Relaxed structures from a DFT study of OH on S's site in free-standing monolayer WSSe (Janus 2H)

They can include metastable forms and reference structures, such as a clean host or a free molecule. Learned potentials proposed many of the starting structures, and made any amorphous part.

A slab (HOS35Se36W36, charge +2, net moment 1 μB), relaxed in r2SCAN+rVV10:
109
Lattice="19.4011 0 0 -9.7005 16.8018 0 0 0 19" pbc="T T F"
Se 0.001 1.868 7.58
Se 3.242 1.879 7.619
Se 16.161 1.879 7.618
Se -1.629 4.665 7.616
Se 1.63 4.665 7.616
Se 0.001 7.468 7.643
Se -8.093 15.855 7.618
Se -4.85 15.871 7.641
Se 4.851 15.871 7.64
Se 8.094 15.855 7.618
Se 6.466 1.87 7.651
Se 9.701 1.873 7.659
Se 12.936 1.87 7.651
Se 4.856 4.672 7.653
Se 8.087 4.668 7.662
Se 11.315 4.668 7.662
Se 14.547 4.672 7.652
Se -3.24 7.464 7.652
Se 3.241 7.464 7.652
Se 6.468 7.466 7.661
Se 9.701 7.47 7.665
Se 12.934 7.466 7.661
Se -4.852 10.269 7.66
Se -1.615 10.265 7.654
Se 1.616 10.265 7.654
Se 4.854 10.268 7.659
Se 8.088 10.264 7.662
Se 11.314 10.264 7.662
Se -6.469 13.064 7.655
Se -3.238 13.065 7.654
Se 0 13.071 7.656
Se 3.239 13.065 7.654
Se 6.47 13.064 7.654
Se 9.701 13.064 7.651
Se -1.615 15.869 7.655
Se 1.615 15.869 7.655
W 0.001 0.013 9.286
W 3.209 0.01 9.322
W 6.464 0.002 9.348
W 12.938 0.002 9.347
W 16.193 0.01 9.321
W -1.609 2.795 9.285
W 1.61 2.795 9.285
W 4.84 2.804 9.347
W 14.562 2.804 9.346
W -3.221 5.587 9.345
W 0.001 5.576 9.321
W 3.222 5.587 9.346
W -1.623 8.389 9.348
W 1.624 8.389 9.348
W -8.087 14.011 9.347
W -4.857 14.013 9.349
W 4.858 14.013 9.348
W 8.088 14.011 9.347
W 9.701 0.01 9.355
W 8.074 2.798 9.358
W 11.328 2.797 9.358
W 6.471 5.597 9.36
W 9.701 5.608 9.364
W 12.931 5.597 9.36
W -4.849 8.403 9.358
W 4.851 8.403 9.358
W 8.078 8.397 9.364
W 11.324 8.397 9.364
W -3.228 11.196 9.355
W 0.001 11.205 9.353
W 3.229 11.196 9.355
W 6.476 11.199 9.359
W 9.701 11.21 9.361
W 12.926 11.199 9.359
W -1.626 13.998 9.354
W 1.628 13.998 9.353
O 0 1.87 10.45
S 3.188 1.869 10.853
S 6.451 1.866 10.881
S 9.701 1.871 10.885
S 12.951 1.866 10.881
S 16.213 1.869 10.853
S -1.593 4.623 10.855
S 1.594 4.623 10.855
S 4.84 4.664 10.88
S 8.084 4.663 10.89
S 11.319 4.663 10.89
S 14.562 4.664 10.88
S 0.001 7.442 10.864
S -3.229 7.453 10.879
S 3.23 7.453 10.88
S 6.462 7.464 10.891
S 9.701 7.47 10.893
S 12.941 7.464 10.891
S -4.849 10.27 10.886
S -1.612 10.258 10.88
S 1.614 10.258 10.88
S 4.851 10.27 10.886
S 8.087 10.27 10.891
S 11.315 10.269 10.891
S -6.472 13.079 10.879
S -3.243 13.07 10.88
S 0.001 13.071 10.88
S 3.244 13.07 10.88
S 6.473 13.079 10.879
S 9.701 13.082 10.883
S -8.111 15.907 10.854
S -4.873 15.885 10.867
S -1.621 15.87 10.879
S 1.622 15.87 10.879
S 4.874 15.885 10.866
S 8.112 15.907 10.854
H 0.001 1.871 11.42

A slab (HOS35Se36W36, charge +1), relaxed in r2SCAN+rVV10:
109
Lattice="19.4011 0 0 -9.7005 16.8018 0 0 0 19" pbc="T T F"
Se 0.001 1.867 7.581
Se 3.242 1.88 7.622
Se 16.16 1.879 7.62
Se -1.631 4.668 7.621
Se 1.632 4.668 7.621
Se 0.001 7.469 7.645
Se -8.09 15.855 7.62
Se -4.848 15.867 7.645
Se 4.849 15.866 7.645
Se 8.091 15.853 7.62
Se 6.469 1.871 7.657
Se 9.701 1.87 7.664
Se 12.933 1.871 7.656
Se 4.857 4.671 7.657
Se 8.087 4.67 7.668
Se 11.316 4.669 7.667
Se 14.545 4.67 7.657
Se -3.238 7.466 7.656
Se 3.24 7.467 7.657
Se 6.471 7.468 7.668
Se 9.701 7.467 7.672
Se 12.932 7.467 7.667
Se -4.853 10.266 7.664
Se -1.618 10.267 7.656
Se 1.62 10.267 7.656
Se 4.854 10.266 7.663
Se 8.086 10.264 7.667
Se 11.317 10.265 7.668
Se -6.469 13.063 7.657
Se -3.234 13.066 7.656
Se 0 13.068 7.657
Se 3.235 13.066 7.656
Se 6.471 13.063 7.656
Se 9.701 13.06 7.657
Se -1.616 15.87 7.656
Se 1.617 15.87 7.656
W 0 0.01 9.285
W 3.214 0.012 9.323
W 12.941 0.003 9.35
W 16.189 0.011 9.323
W -1.608 2.794 9.285
W 1.608 2.796 9.287
W 4.839 2.8 9.349
W 14.563 2.798 9.349
W -3.227 5.591 9.349
W 0 5.577 9.324
W 3.227 5.591 9.349
W -8.088 14.012 9.349
W 4.857 14.004 9.35
W 8.09 14.011 9.348
W 6.461 0.003 9.35
W 9.701 0.001 9.357
W 8.081 2.801 9.362
W 11.321 2.801 9.362
W 6.466 5.6 9.365
W 9.702 5.6 9.369
W 12.936 5.599 9.364
W -4.849 8.397 9.362
W -1.616 8.393 9.35
W 1.618 8.393 9.35
W 4.851 8.398 9.362
W 8.085 8.401 9.369
W 11.319 8.401 9.369
W -6.469 11.203 9.362
W -3.234 11.2 9.357
W 0.001 11.198 9.353
W 3.236 11.2 9.356
W 6.471 11.203 9.362
W 9.701 11.202 9.364
W -4.856 14.005 9.35
W -1.618 14.003 9.354
W 1.62 14.002 9.353
O -0.001 1.866 10.45
S 3.186 1.87 10.855
S 6.454 1.866 10.883
S 9.701 1.865 10.889
S 12.948 1.866 10.882
S 16.216 1.868 10.855
S -1.595 4.625 10.854
S 1.595 4.625 10.856
S 4.841 4.661 10.885
S 8.081 4.665 10.896
S 11.322 4.664 10.896
S 14.562 4.66 10.884
S 0.001 7.442 10.868
S -3.226 7.455 10.883
S 3.228 7.456 10.883
S 6.465 7.466 10.896
S 9.702 7.467 10.9
S 12.939 7.465 10.896
S -4.849 10.268 10.889
S -1.615 10.261 10.882
S 1.616 10.261 10.882
S 4.85 10.268 10.889
S 8.084 10.271 10.896
S 11.318 10.272 10.896
S -6.473 13.08 10.883
S -3.238 13.072 10.882
S 0.001 13.068 10.882
S 3.239 13.072 10.882
S 6.474 13.079 10.882
S 9.701 13.079 10.884
S -8.109 15.909 10.854
S -4.872 15.881 10.868
S -1.623 15.871 10.882
S 1.624 15.87 10.882
S 4.874 15.88 10.867
S 8.111 15.908 10.855
H -0.007 1.863 11.419

A slab (HOS35Se36W36, net moment 1 μB), relaxed in r2SCAN+rVV10:
109
Lattice="19.4011 0 0 -9.7005 16.8018 0 0 0 19" pbc="T T F"
Se -0.012 1.859 7.6
Se 3.239 1.876 7.623
Se 16.156 1.879 7.626
Se -1.632 4.679 7.616
Se 1.627 4.667 7.623
Se -8.081 15.848 7.616
Se 8.087 15.852 7.626
Se 6.466 1.869 7.663
Se 9.699 1.87 7.668
Se 12.933 1.874 7.664
Se 4.853 4.669 7.664
Se 8.083 4.668 7.671
Se 11.314 4.67 7.671
Se 14.543 4.673 7.659
Se -3.239 7.47 7.661
Se -0.001 7.47 7.651
Se 3.235 7.465 7.663
Se 6.468 7.466 7.671
Se 9.699 7.467 7.675
Se 12.931 7.469 7.67
Se -4.851 10.267 7.666
Se -1.617 10.27 7.659
Se 1.619 10.268 7.66
Se 4.852 10.265 7.668
Se 8.085 10.264 7.671
Se 11.317 10.264 7.671
Se -6.468 13.062 7.662
Se -3.232 13.067 7.66
Se 0.002 13.069 7.661
Se 3.235 13.067 7.661
Se 6.473 13.064 7.664
Se 9.702 13.058 7.659
Se -4.848 15.866 7.651
Se -1.615 15.87 7.66
Se 1.617 15.87 7.661
Se 4.852 15.87 7.652
W 3.213 0.01 9.329
W 16.189 0.013 9.329
W -1.63 2.833 9.292
W 1.617 2.8 9.291
W -0.001 5.578 9.329
W -9.678 16.773 9.293
W 6.462 -0.002 9.354
W 9.7 0.001 9.361
W 12.94 -0.001 9.354
W 4.831 2.795 9.354
W 8.08 2.802 9.366
W 11.317 2.803 9.365
W 14.565 2.806 9.353
W -3.225 5.594 9.35
W 3.219 5.586 9.354
W 6.465 5.599 9.367
W 9.698 5.598 9.371
W 12.935 5.602 9.366
W -4.851 8.402 9.365
W -1.617 8.399 9.353
W 1.613 8.397 9.354
W 4.85 8.396 9.366
W 8.08 8.399 9.371
W 11.317 8.401 9.37
W -6.466 11.2 9.365
W -3.233 11.202 9.359
W 0.001 11.199 9.357
W 3.234 11.2 9.361
W 6.469 11.199 9.365
W 9.702 11.201 9.366
W -8.084 14.013 9.351
W -4.852 14.002 9.353
W -1.618 14.003 9.357
W 1.62 14.003 9.358
W 4.852 14.007 9.354
W 8.095 14.011 9.353
O -0.003 1.865 10.433
S 3.184 1.865 10.864
S 6.452 1.864 10.884
S 9.7 1.865 10.892
S 12.947 1.868 10.882
S 16.21 1.874 10.857
S -1.598 4.643 10.869
S 1.59 4.625 10.864
S 4.837 4.659 10.885
S 8.078 4.664 10.898
S 11.32 4.666 10.897
S 14.562 4.667 10.884
S -0.001 7.445 10.869
S -3.228 7.46 10.884
S 3.223 7.456 10.884
S 6.462 7.464 10.898
S 9.699 7.467 10.9
S 12.937 7.467 10.897
S -4.847 10.27 10.892
S -1.615 10.264 10.885
S 1.616 10.263 10.886
S 4.848 10.267 10.892
S 8.084 10.271 10.897
S 11.319 10.27 10.897
S -6.47 13.077 10.884
S -3.236 13.072 10.885
S 0.001 13.069 10.885
S 3.238 13.072 10.886
S 6.474 13.078 10.882
S 9.706 13.078 10.884
S -8.095 15.897 10.87
S -4.87 15.878 10.87
S -1.622 15.87 10.886
S 1.622 15.87 10.886
S 4.873 15.882 10.869
S 8.111 15.902 10.857
H 0 1.866 11.4

A slab (HOS35Se36W36, net moment 1 μB), relaxed in r2SCAN+rVV10:
109
Lattice="19.4011 0 0 -9.7005 16.8018 0 0 0 19" pbc="T T F"
Se 0.001 1.864 7.486
Se 3.231 1.882 7.596
Se 6.466 1.872 7.633
Se 9.701 1.869 7.641
Se 12.937 1.872 7.633
Se 16.172 1.882 7.596
Se -1.628 4.656 7.596
Se 1.629 4.656 7.596
Se 4.859 4.671 7.631
Se 8.086 4.669 7.644
Se 11.317 4.669 7.644
Se 14.543 4.671 7.631
Se -3.237 7.461 7.634
Se 0.001 7.464 7.619
Se 3.238 7.461 7.634
Se 6.471 7.466 7.644
Se 9.701 7.467 7.648
Se 12.931 7.466 7.644
Se -4.853 10.265 7.641
Se -1.618 10.265 7.635
Se 1.62 10.265 7.635
Se 4.854 10.265 7.641
Se 8.087 10.264 7.644
Se 11.316 10.264 7.644
Se -6.472 13.066 7.634
Se -3.235 13.066 7.635
Se 0.001 13.067 7.635
Se 3.237 13.066 7.635
Se 6.474 13.066 7.634
Se 9.701 13.059 7.632
Se -8.097 15.863 7.595
Se -4.851 15.868 7.619
Se -1.616 15.87 7.635
Se 1.618 15.87 7.635
Se 4.853 15.868 7.619
Se 8.099 15.863 7.595
W -1.549 2.762 9.25
W 1.551 2.762 9.25
W 3.214 0.011 9.296
W 6.457 0.002 9.327
W 9.701 0.001 9.334
W 12.945 0.002 9.327
W 16.189 0.011 9.296
W 0.001 0.072 9.25
W 4.84 2.807 9.323
W 8.081 2.799 9.338
W 11.322 2.799 9.338
W 14.562 2.807 9.323
W 0.001 5.576 9.296
W 3.236 5.585 9.323
W 6.466 5.598 9.341
W 9.701 5.599 9.345
W 12.937 5.598 9.341
W 16.167 5.585 9.323
W -4.847 8.396 9.339
W -1.614 8.389 9.327
W 1.615 8.389 9.327
W 4.849 8.397 9.338
W 8.085 8.4 9.345
W 11.318 8.4 9.345
W -6.468 11.204 9.339
W -3.234 11.199 9.335
W 0.001 11.198 9.331
W 3.236 11.199 9.334
W 6.47 11.204 9.339
W 9.701 11.203 9.341
W -4.858 14.008 9.327
W -1.618 14.002 9.331
W 1.619 14.002 9.331
W 4.859 14.008 9.327
W 8.097 14.007 9.323
W 11.305 14.007 9.323
O 0.001 1.863 10.531
S 3.167 1.87 10.822
S 16.235 1.87 10.822
S -1.585 4.607 10.823
S 1.587 4.607 10.823
S 0.001 7.435 10.844
S -8.119 15.924 10.823
S -4.876 15.883 10.844
S 4.878 15.883 10.844
S 8.12 15.924 10.823
S 6.449 1.866 10.859
S 9.701 1.864 10.867
S 12.953 1.866 10.859
S 4.842 4.661 10.863
S 8.081 4.663 10.872
S 11.321 4.663 10.872
S 14.56 4.661 10.864
S -3.224 7.45 10.859
S 3.225 7.45 10.859
S 6.464 7.465 10.872
S 9.701 7.466 10.876
S 12.939 7.465 10.872
S -4.848 10.268 10.867
S -1.615 10.258 10.859
S 1.616 10.258 10.859
S 4.849 10.268 10.867
S 8.084 10.272 10.872
S 11.319 10.272 10.872
S -6.476 13.083 10.859
S -3.239 13.073 10.859
S 0.001 13.067 10.86
S 3.241 13.073 10.859
S 6.477 13.083 10.859
S 9.701 13.078 10.863
S -1.624 15.871 10.859
S 1.625 15.87 10.859
H 0.001 1.859 11.514

A slab (HOS35Se36W36, net moment 1 μB), relaxed in r2SCAN+rVV10:
109
Lattice="19.4011 0 0 -9.7005 16.8018 0 0 0 19" pbc="T T F"
Se -8.052 15.837 7.523
Se 8.053 15.837 7.523
Se 0.001 1.861 7.592
Se 3.219 1.893 7.604
Se 6.46 1.878 7.625
Se 9.701 1.876 7.629
Se 12.943 1.878 7.625
Se 16.183 1.893 7.604
Se -1.625 4.674 7.592
Se 1.626 4.674 7.592
Se 4.851 4.669 7.621
Se 8.084 4.668 7.627
Se 11.319 4.668 7.627
Se 14.551 4.669 7.621
Se -3.235 7.472 7.607
Se 0.001 7.48 7.597
Se 3.237 7.472 7.607
Se 6.467 7.464 7.616
Se 9.701 7.462 7.618
Se 12.935 7.464 7.616
Se -4.847 10.267 7.605
Se -1.616 10.277 7.604
Se 1.617 10.277 7.603
Se 4.848 10.267 7.605
Se 8.082 10.259 7.601
Se 11.321 10.259 7.601
Se -6.455 13.056 7.586
Se -3.229 13.076 7.603
Se 0.001 13.08 7.609
Se 3.23 13.076 7.603
Se 6.456 13.056 7.586
Se 9.701 13.053 7.577
Se -4.848 15.881 7.603
Se -1.616 15.881 7.617
Se 1.618 15.881 7.617
Se 4.85 15.881 7.603
W 9.701 16.724 9.165
W 3.204 0.008 9.28
W 6.46 0.006 9.313
W 9.701 0.005 9.32
W 12.942 0.006 9.313
W 16.198 0.008 9.28
W -1.589 2.829 9.288
W 1.59 2.829 9.288
W 4.83 2.805 9.319
W 8.079 2.805 9.325
W 11.324 2.805 9.325
W 14.573 2.805 9.32
W -3.228 5.608 9.308
W 0.001 5.607 9.287
W 3.229 5.608 9.308
W 6.464 5.604 9.321
W 9.701 5.603 9.323
W 12.938 5.604 9.321
W -4.848 8.405 9.308
W -1.616 8.408 9.3
W 1.617 8.408 9.3
W 4.849 8.405 9.308
W 8.083 8.403 9.31
W 11.319 8.403 9.31
W -6.467 11.203 9.297
W -3.233 11.209 9.302
W 0.001 11.209 9.303
W 3.234 11.208 9.302
W 6.468 11.203 9.297
W 9.701 11.199 9.29
W -8.078 14.002 9.264
W -4.855 14.005 9.293
W -1.619 14.009 9.308
W 1.62 14.009 9.308
W 4.857 14.005 9.293
W 8.079 14.002 9.264
O 0.001 2.14 10.562
S 3.177 1.862 10.825
S 6.45 1.869 10.847
S 12.953 1.869 10.847
S 16.225 1.862 10.825
S -1.601 4.674 10.83
S 1.603 4.674 10.83
S 4.838 4.673 10.846
S 14.564 4.673 10.846
S -3.228 7.477 10.836
S 0.001 7.471 10.825
S 3.229 7.477 10.836
S 6.464 7.476 10.843
S 9.701 7.476 10.844
S 12.938 7.476 10.843
S -4.85 10.277 10.832
S -1.616 10.275 10.831
S 1.618 10.275 10.831
S 4.852 10.277 10.832
S 8.086 10.277 10.83
S 11.316 10.277 10.83
S -6.478 13.079 10.818
S -3.241 13.076 10.831
S 0.001 13.074 10.835
S 3.243 13.076 10.831
S 6.479 13.079 10.818
S 9.701 13.079 10.798
S -8.126 15.892 10.785
S -4.878 15.876 10.819
S -1.623 15.872 10.843
S 1.625 15.872 10.843
S 4.879 15.876 10.819
S 8.127 15.892 10.785
S 9.701 1.87 10.852
S 8.081 4.672 10.854
S 11.322 4.672 10.854
H 0.001 2.464 11.477

A slab (HOS35Se36W36, charge +1), relaxed in HSE06:
109
Lattice="19.3317 0 0 -9.6658 16.7417 0 0 0 19" pbc="T T F"
Se 0 1.86 7.587
Se 3.229 1.873 7.628
Se 16.103 1.873 7.627
Se -1.626 4.65 7.627
Se 1.626 4.65 7.627
Se 0 7.441 7.649
Se -8.063 15.799 7.628
Se -4.832 15.811 7.65
Se 4.833 15.811 7.648
Se 8.063 15.799 7.627
Se 6.446 1.865 7.66
Se 9.666 1.863 7.666
Se 12.886 1.865 7.659
Se 4.839 4.654 7.66
Se 8.057 4.653 7.669
Se 11.275 4.653 7.669
Se 14.493 4.654 7.66
Se -3.227 7.44 7.66
Se 3.227 7.44 7.659
Se 6.447 7.441 7.669
Se 9.666 7.441 7.673
Se 12.885 7.441 7.669
Se -4.835 10.229 7.666
Se -1.612 10.23 7.66
Se 1.613 10.23 7.659
Se 4.836 10.229 7.665
Se 8.056 10.228 7.669
Se 11.276 10.228 7.669
Se -6.446 13.017 7.66
Se -3.223 13.02 7.66
Se 0 13.021 7.66
Se 3.223 13.02 7.659
Se 6.447 13.017 7.659
Se 9.666 13.014 7.66
Se -1.611 15.813 7.66
Se 1.611 15.813 7.659
W 0 0.011 9.29
W 3.202 0.012 9.326
W 6.438 0.004 9.35
W 12.894 0.003 9.349
W 16.13 0.012 9.325
W -1.601 2.784 9.29
W 1.601 2.784 9.29
W 4.822 2.79 9.349
W 14.51 2.789 9.348
W -3.216 5.571 9.348
W 0 5.557 9.325
W 3.216 5.571 9.348
W -1.611 8.363 9.35
W 1.611 8.363 9.349
W -8.059 13.961 9.349
W 4.84 13.955 9.349
W 8.06 13.961 9.348
W 9.666 0.001 9.356
W 8.052 2.791 9.36
W 11.28 2.791 9.36
W 6.443 5.58 9.362
W 9.666 5.58 9.366
W 12.889 5.58 9.362
W -4.832 8.367 9.36
W 4.833 8.367 9.36
W 8.055 8.371 9.366
W 11.277 8.371 9.367
W -6.446 11.163 9.36
W -3.223 11.16 9.356
W 0 11.158 9.353
W 3.223 11.16 9.355
W 6.447 11.163 9.36
W 9.666 11.162 9.362
W -4.839 13.955 9.35
W -1.613 13.953 9.354
W 1.614 13.953 9.353
O -0.001 1.86 10.448
S 3.179 1.863 10.853
S 6.432 1.86 10.879
S 9.666 1.859 10.885
S 12.9 1.86 10.878
S 16.153 1.863 10.853
S -1.592 4.612 10.853
S 1.592 4.612 10.853
S 4.824 4.645 10.88
S 8.052 4.648 10.891
S 11.28 4.648 10.89
S 14.508 4.645 10.88
S -3.215 7.43 10.879
S 0 7.416 10.864
S 3.216 7.43 10.879
S 6.441 7.439 10.89
S 9.666 7.44 10.894
S 12.891 7.439 10.891
S -4.832 10.231 10.885
S -1.61 10.224 10.878
S 1.61 10.224 10.878
S 4.832 10.231 10.884
S 8.055 10.234 10.89
S 11.277 10.234 10.891
S -6.45 13.032 10.879
S -3.227 13.025 10.879
S 0.001 13.021 10.878
S 3.227 13.025 10.878
S 6.45 13.032 10.878
S 9.666 13.031 10.88
S -8.079 15.847 10.853
S -4.854 15.824 10.865
S -1.617 15.814 10.878
S 1.618 15.814 10.878
S 4.854 15.824 10.864
S 8.079 15.847 10.853
H -0.001 1.86 11.413

A slab (HOS35Se36W36, net moment 1 μB), relaxed in HSE06:
109
Lattice="19.3317 0 0 -9.6658 16.7417 0 0 0 19" pbc="T T F"
Se -0.034 1.84 7.617
Se 3.216 1.868 7.637
Se 16.101 1.869 7.64
Se 1.615 4.642 7.636
Se -1.629 4.68 7.61
Se -8.04 15.782 7.611
Se 8.058 15.796 7.64
Se 6.44 1.863 7.666
Se 9.665 1.864 7.671
Se 12.89 1.869 7.666
Se 4.831 4.649 7.67
Se 8.052 4.651 7.674
Se 11.274 4.653 7.673
Se 14.492 4.658 7.662
Se -3.227 7.449 7.662
Se 0.001 7.447 7.656
Se 3.223 7.436 7.666
Se 6.443 7.438 7.674
Se 9.664 7.439 7.676
Se 12.885 7.443 7.671
Se -4.832 10.232 7.666
Se -1.609 10.236 7.661
Se 1.615 10.233 7.663
Se 4.836 10.227 7.671
Se 8.056 10.227 7.674
Se 11.278 10.227 7.671
Se -6.439 13.012 7.663
Se -3.217 13.021 7.661
Se 0.004 13.024 7.663
Se 3.227 13.021 7.665
Se 6.452 13.017 7.667
Se 9.669 13.01 7.662
Se -4.828 15.81 7.656
Se -1.607 15.815 7.663
Se 1.614 15.815 7.665
Se 4.837 15.813 7.655
W 3.205 0.001 9.333
W 16.122 0.005 9.336
W 1.592 2.78 9.3
W -1.63 2.868 9.301
W -0.007 5.565 9.332
W -9.612 16.685 9.301
W 6.442 0 9.354
W 9.667 0.002 9.359
W 12.895 0.002 9.354
W 4.814 2.783 9.355
W 8.049 2.791 9.364
W 11.278 2.793 9.363
W 14.509 2.8 9.353
W -3.21 5.585 9.35
W 3.206 5.567 9.355
W 6.439 5.577 9.367
W 9.663 5.579 9.369
W 12.889 5.584 9.363
W -4.832 8.375 9.361
W -1.611 8.373 9.351
W 1.61 8.369 9.354
W 4.83 8.365 9.364
W 8.053 8.368 9.369
W 11.277 8.37 9.367
W -6.44 11.159 9.362
W -3.218 11.163 9.357
W 0.003 11.162 9.355
W 3.224 11.161 9.359
W 6.447 11.159 9.364
W 9.67 11.159 9.364
W -8.045 13.958 9.351
W -4.831 13.95 9.352
W -1.609 13.954 9.355
W 1.615 13.954 9.357
W 4.838 13.957 9.354
W 8.068 13.954 9.354
O -0.022 1.845 10.428
S 3.172 1.855 10.861
S 6.429 1.857 10.883
S 9.665 1.86 10.887
S 12.9 1.863 10.88
S 16.147 1.87 10.853
S 1.581 4.61 10.861
S 4.818 4.641 10.883
S 8.05 4.647 10.893
S -1.598 4.657 10.887
S 11.28 4.65 10.891
S 14.51 4.656 10.879
S -3.217 7.443 10.88
S -0.001 7.427 10.867
S 3.212 7.429 10.883
S 6.439 7.437 10.893
S 9.665 7.44 10.895
S 12.892 7.443 10.891
S -4.827 10.234 10.887
S -1.607 10.231 10.881
S 1.611 10.229 10.882
S 4.832 10.23 10.887
S 8.056 10.233 10.892
S 11.281 10.232 10.891
S -6.44 13.025 10.881
S -3.22 13.025 10.881
S 0.003 13.023 10.881
S 3.228 13.025 10.882
S 6.452 13.029 10.88
S 9.677 13.027 10.88
S -8.044 15.82 10.886
S -4.845 15.818 10.868
S -1.613 15.813 10.882
S 1.617 15.814 10.882
S 4.85 15.821 10.871
S 8.082 15.837 10.855
H -0.016 1.852 11.39

A slab (HOS35Se36W36, charge -1), relaxed in r2SCAN+rVV10:
109
Lattice="19.4011 0 0 -9.7005 16.8018 0 0 0 19" pbc="T T F"
Se 0.001 1.885 7.433
Se 9.701 13.045 7.527
Se -6.457 13.055 7.54
Se 6.458 13.055 7.541
Se -8.066 15.843 7.467
Se 8.066 15.842 7.467
Se 3.197 1.897 7.585
Se 6.448 1.876 7.601
Se 9.701 1.872 7.603
Se 12.955 1.876 7.602
Se 16.205 1.897 7.585
Se -1.618 4.628 7.603
Se 1.62 4.629 7.602
Se 4.848 4.66 7.594
Se 8.082 4.66 7.602
Se 11.321 4.66 7.602
Se 14.554 4.66 7.595
Se -3.23 7.46 7.574
Se 0.001 7.463 7.565
Se 3.232 7.461 7.574
Se 6.465 7.454 7.587
Se 9.701 7.453 7.587
Se 12.938 7.454 7.587
Se -4.846 10.26 7.569
Se -1.615 10.268 7.571
Se 1.616 10.268 7.571
Se 4.847 10.26 7.569
Se 8.081 10.251 7.563
Se 11.322 10.251 7.563
Se -3.229 13.072 7.566
Se 0.001 13.075 7.574
Se 3.23 13.072 7.566
Se -4.849 15.88 7.557
Se -1.617 15.88 7.586
Se 1.618 15.879 7.586
Se 4.85 15.88 7.558
W -0.001 0.018 9.071
W 9.701 11.196 9.247
W -4.859 14.005 9.25
W 8.089 14.001 9.209
W 11.313 14.002 9.209
W -6.506 16.79 9.227
W 6.507 16.789 9.227
W 6.453 -0.001 9.279
W 9.701 0 9.289
W 12.95 -0.001 9.28
W -1.473 2.738 9.285
W 1.476 2.74 9.285
W 4.825 2.809 9.297
W 8.076 2.795 9.299
W 11.327 2.795 9.3
W 14.577 2.81 9.298
W 0.001 5.611 9.269
W 3.246 5.609 9.283
W 6.461 5.595 9.294
W 9.701 5.596 9.295
W 12.941 5.595 9.295
W 16.157 5.609 9.283
W -4.843 8.402 9.275
W -1.613 8.4 9.269
W 1.614 8.4 9.269
W 4.845 8.402 9.275
W 8.083 8.398 9.276
W 11.32 8.398 9.277
W -6.467 11.204 9.256
W -3.235 11.205 9.265
W 0.001 11.205 9.268
W 3.236 11.205 9.265
W 6.469 11.204 9.256
W -1.619 14.004 9.272
W 1.62 14.004 9.272
W 4.86 14.005 9.25
S 9.701 13.081 10.749
S -8.162 15.917 10.714
S 8.162 15.917 10.715
S 3.149 1.838 10.787
S 16.254 1.837 10.787
S 6.441 1.858 10.819
S 9.701 1.861 10.825
S 12.961 1.858 10.819
O 0.001 2.281 10.802
S -1.603 4.655 10.787
S 1.604 4.656 10.788
S 4.839 4.668 10.827
S 8.08 4.665 10.826
S 11.322 4.665 10.826
S 14.564 4.668 10.827
S -3.226 7.477 10.81
S 0.001 7.472 10.803
S 3.228 7.477 10.81
S 6.463 7.474 10.81
S 9.701 7.474 10.812
S 12.94 7.474 10.81
S -4.853 10.278 10.795
S -1.617 10.272 10.795
S 1.619 10.272 10.795
S 4.855 10.278 10.795
S 8.087 10.279 10.789
S 11.316 10.279 10.789
S -6.487 13.086 10.771
S -3.247 13.074 10.791
S 0 13.07 10.8
S 3.248 13.074 10.791
S 6.488 13.086 10.771
S -4.893 15.87 10.778
S -1.627 15.864 10.809
S 1.628 15.864 10.809
S 4.894 15.87 10.779
H -0.002 2.896 11.567

A slab (HOS35Se36W36, charge -1), relaxed in r2SCAN+rVV10:
109
Lattice="19.4011 0 0 -9.7005 16.8018 0 0 0 19" pbc="T T F"
Se 3.304 1.843 7.754
Se 6.499 1.86 7.833
Se 1.631 4.736 7.755
Se 4.877 4.681 7.816
Se 3.245 7.495 7.833
Se 0 1.866 7.882
Se 9.713 1.864 7.864
Se 12.937 1.863 7.877
Se 16.176 1.867 7.898
Se -1.623 4.611 7.905
Se 8.106 4.672 7.855
Se 11.335 4.67 7.884
Se 14.565 4.664 7.902
Se -3.23 7.443 7.907
Se -0.013 7.466 7.863
Se 6.484 7.483 7.855
Se 9.717 7.476 7.883
Se 12.945 7.467 7.903
Se -4.854 10.264 7.906
Se -1.627 10.26 7.888
Se 1.61 10.272 7.863
Se 4.855 10.278 7.865
Se 8.096 10.28 7.884
Se 11.324 10.276 7.903
Se -6.486 13.082 7.907
Se -3.244 13.06 7.888
Se -0.008 13.062 7.874
Se 3.229 13.067 7.87
Se 6.467 13.071 7.877
Se 9.706 13.081 7.903
Se -8.134 15.89 7.905
Se -4.856 15.855 7.862
Se -1.615 15.857 7.863
Se 1.615 15.863 7.869
Se 4.848 15.866 7.875
Se 8.09 15.874 7.899
W 1.71 2.85 9.37
W 3.236 0.037 9.535
W 6.469 0.003 9.547
W 4.867 2.798 9.499
W 0.033 5.58 9.536
W 3.241 5.614 9.499
W 6.478 5.606 9.537
W 1.622 8.398 9.548
W 19.344 0.047 9.62
W 17.795 2.726 9.62
W 8.089 2.8 9.55
W 11.317 2.795 9.573
W 14.539 2.79 9.589
W -3.215 5.573 9.607
W 9.707 5.601 9.571
W 12.943 5.596 9.594
W -4.842 8.394 9.603
W -1.61 8.392 9.585
W 4.853 8.403 9.551
W 8.088 8.405 9.571
W 11.323 8.403 9.594
W -6.468 11.21 9.602
W -3.232 11.2 9.593
W -0.001 11.197 9.573
W 3.23 11.198 9.563
W 6.464 11.202 9.573
W 9.702 11.21 9.595
W -8.097 14.03 9.607
W -4.853 14.009 9.584
W -1.62 14 9.573
W 1.611 13.997 9.568
W 4.842 13.997 9.572
W 8.07 13.995 9.589
W -0.003 16.798 9.563
W 3.226 16.795 9.572
W 6.45 16.791 9.586
S 3.188 1.912 11.021
S 1.634 4.6 11.02
S 4.846 4.663 11.034
O -0.52 1.567 11.076
S 16.13 1.848 11.124
S 6.453 1.874 11.067
S 9.691 1.863 11.092
S 12.918 1.854 11.109
S -1.551 4.62 11.109
S 8.077 4.665 11.082
S 11.313 4.659 11.108
S 14.556 4.652 11.127
S 0.023 7.44 11.081
S 3.234 7.449 11.068
S -3.215 7.451 11.125
S 6.463 7.461 11.082
S 9.696 7.463 11.108
S 12.937 7.462 11.127
S -4.846 10.269 11.128
S -1.607 10.262 11.114
S 1.619 10.254 11.092
S 4.844 10.259 11.092
S 8.076 10.266 11.109
S 11.316 10.271 11.127
S -6.47 13.091 11.125
S -3.232 13.077 11.113
S -0.002 13.065 11.101
S 3.224 13.059 11.098
S 6.449 13.059 11.11
S 9.692 13.079 11.128
S 8.051 15.844 11.124
S -8.089 15.948 11.108
S -4.86 15.9 11.081
S -1.625 15.875 11.091
S 1.606 15.863 11.098
S 4.832 15.856 11.11
H 0.311 2.046 11.246
